Simulation summary

When a (201)-oriented surface of Mg$_2$O(SO$_4$) (C2/m) is calculated with r2SCAN, the γ$_{surf}$ is 0.62 J/m².